Computed values

Formula; Symmetry; Functional; Result
CaN2Br2; C2/m; r2SCAN+rVV10; calculated band gap 5.43 eV
Na6VI8; Fm-3m; r2SCAN+U+rVV10; sizes of spin moments (with spin-orbit coupling, V) 2.73 μB